DFT results

Task: estimate the r2SCAN+rVV10 result for monoclinic Rb2CaCd2Te4 (C2/m, no. 12).
Answer: electron effective mass 0.36 m_e

Q: What does r2SCAN+rVV10 give for triclinic Ca2Al(OH)6I·2H2O (P1, no. 1)?
A: The electron effective mass is 0.48 m_e.

Q: What does r2SCAN+rVV10 give for triclinic CdGaAlTeS3 (P1, no. 1)?
A: The electron effective mass is 0.26 m_e.

Q: What does r²SCAN give for monoclinic Ca2Ti6O11N2 (Cm, no. 8)?
A: The electron effective mass is 2.50 m_e.

Q: What does r2SCAN+U give for monoclinic PbMnCr2O8 (C2/m, no. 12)?
A: The electron effective mass is 2.00 m_e.

Task: estimate the r2SCAN+rVV10 result for CsAuBrCl2 (I4/mmm).
Answer: electron effective mass 0.26 m_e

Q: What does r2SCAN+rVV10 give for monoclinic (H3O)2GeF6·2H2O (P21/c, no. 14)?
A: The electron effective mass is 0.60 m_e.

Task: estimate the r²SCAN result for monoclinic Ca2RhRuO6 (P21/c, no. 14).
Answer: electron effective mass 0.52 m_e

Q: What does r2SCAN+rVV10 give for monoclinic C6H10GdN3O11P2 (C2/c, no. 15)?
A: The electron effective mass is 14.00 m_e.

Task: estimate the r²SCAN result for orthorhombic Pb2ZrF8 (Pnma, no. 62).
Answer: electron effective mass 3.90 m_e

Q: What does r²SCAN give for monoclinic ErCuW2O8 (P2/c, no. 13)?
A: The electron effective mass is 3.20 m_e.

Task: estimate the r²SCAN result for Na4HF3 (Pm-3m).
Answer: electron effective mass 0.84 m_e

Q: What does r²SCAN give for orthorhombic CsAgCdF6 (Imma, no. 74)?
A: The electron effective mass is 1.70 m_e.

Q: What does r2SCAN+rVV10 give for triclinic C9H5N3S (P-1, no. 2)?
A: The electron effective mass is 4.60 m_e.

Q: What does r2SCAN+U give for tetragonal Sr4Mn3O8Cl2 (I4/mmm, no. 139)?
A: The electron effective mass is 0.44 m_e.

Task: estimate the r2SCAN+rVV10 result for La2MnSnSe5 (Cmc21).
Answer: electron effective mass 0.83 m_e

Task: estimate the r2SCAN+U result for Li4AlCr3O8 (P2/m).
Answer: electron effective mass 6.40 m_e

Task: estimate the r²SCAN result for orthorhombic Ca5Ge2As6 (Pbam, no. 55).
Answer: electron effective mass 0.20 m_e

Q: What does r²SCAN give for rhombohedral Rh2Sn3S3 (R-3, no. 148)?
A: The electron effective mass is 1.30 m_e.

Q: What does r2SCAN+U give for monoclinic Ba3Sn2VO9 (C2/m, no. 12)?
A: The electron effective mass is 5.80 m_e.

Task: estimate the r²SCAN result for rhombohedral Ba3CdPtO6 (R-3c, no. 167).
Answer: electron effective mass 3.10 m_e

Q: What does r²SCAN give for trigonal K3Zn2PdF9 (P-3m1, no. 164)?
A: The electron effective mass is 3.00 m_e.

Task: estimate the r²SCAN result for Li5NI2 (Immm).
Answer: electron effective mass 0.44 m_e

Task: estimate the r2SCAN+rVV10 result for InBr2F (C2/m).
Answer: electron effective mass 0.50 m_e

Task: estimate the r2SCAN+rVV10 result for RbLiReCl6 (P-31c).
Answer: electron effective mass 14.00 m_e

Task: estimate the r2SCAN+rVV10 result for ZnTe (P6422).
Answer: electron effective mass 0.19 m_e
In the lab, ZnTe (F-43m) shows an electron mass of 0.12 m_e (average weighted mass).

Task: estimate the r²SCAN result for monoclinic Rb2ScSi4O10F (P21/m, no. 11).
Answer: electron effective mass 0.52 m_e

Task: estimate the r²SCAN result for KCrTeO6 (P312).
Answer: electron effective mass 44.00 m_e

Q: What does r2SCAN+rVV10 give for triclinic C10H20O2Si (P-1, no. 2)?
A: The electron effective mass is 1.50 m_e.

Task: estimate the r²SCAN result for ZrTiSnO6 (P42nm).
Answer: electron effective mass 1.40 m_e

Q: What does r2SCAN+U give for MnIn3O6 (R-3)?
A: The electron effective mass is 0.44 m_e.

Task: estimate the r2SCAN+rVV10 result for orthorhombic K2TiP2 (Ibam, no. 72).
Answer: electron effective mass 2.20 m_e